| Formula | Space group | Functional | Elastic constant C44 [GPa] | Poisson's ratio (Hill average) | Longitudinal speed of sound in a polycrystal [km/s] | Transverse speed of sound in a polycrystal [km/s] | Elastic Debye temperature [K] |
|---|---|---|---|---|---|---|---|
| trigonal Hg2ZnSeTe2 | P3m1, #156 | GGA-PBEsol | 14.44 | 0.352 | 3.005 | 1.437 | 154.1 |